{"compound": "GeRuTa", "space_group": "P-62m", "method": "PBE", "volume per atom [Å^3/atom]": 15.6}
{"compound": "TlScS2", "space_group": "P-3m1", "method": "r2SCAN", "volume per atom [Å^3/atom]": 23.6}
{"compound": "Li6Ca3Mg2O8", "space_group": "R3m", "method": "r2SCAN", "volume per atom [Å^3/atom]": 10.1}
{"compound": "Cs2O4SiZn", "space_group": "Fmm2", "method": "r²SCANh", "volume per atom [Å^3/atom]": 20.6}